DFT results

When Cs<sub>2</sub>F<sub>4</sub>Hg (No. 139) is calculated with hybrid DFT (HSE06), the formation energy is -2.28 eV/atom.
When Al<sub>3</sub>As<sub>2</sub>Ga<sub>2</sub>N<sub>3</sub> (No. 5) is calculated with r2SCAN+D3(BJ) (remark: doubtful: it includes the strain energy of another functional's geometry), the formation energy is -0.68 eV/atom.